DFT results

| Compound | Case | Functional | Remark | Principal ²⁹Si hyperfine value (smallest in size) [MHz] | Principal ²⁹Si hyperfine value (middle in size) [MHz] | Principal ²⁹Si hyperfine value (largest in size) [MHz] |
|---|---|---|---|---|---|---|
| Si | substitutional Sc dopant (Sc_{Si}), charge 0, spin 1/2, about Cs symmetry, nucleus: Si with 4 Si at 2.35 to 2.36 Å, 5.56 Å from the atom with the most spin, mean of 3 alike | hybrid DFT (HSE06) | sensitive to the k-mesh; the isotropic part lacks core polarization | -12.1 | -12.7 | -21.6 |